Within r²SCAN+D3(BJ)-ATM, Ga₄V₂Sc(1 0 1) (space group I4/mmm) (thickness t = 8.0 Å) (remark: doubtful: it includes the strain energy of another functional's geometry) is found to have an E_surf of 1.88 J m⁻².
A Br substitutional on Se (BrSe) (next to 2 In, 1 Sb and 1 Se) in InSbSe₄ (space group P2/m) (sublattice concentration 1/16) was studied in rVV10, where its energy of substitution equals -1.16 eV.